Calculated properties

r²SCAN+U+rVV10 gives monoclinic FeC2O4·2H2O a calculated band gap of 2.07 eV.